First-principles data

Task: estimate the HSE06 result for Al3Co2Ta in P4/mmm, no. 123.
Answer: electronic DOS in a window of about ±0.2 eV centered on the Fermi energy 0.241 states/eV per atom